Calculated properties

Calculations on MoNi2Sn [Fm-3m] (+1% biaxial strain in the (001) plane) with DFT-PBEsol yield a volume per atom of 14 Å³/atom.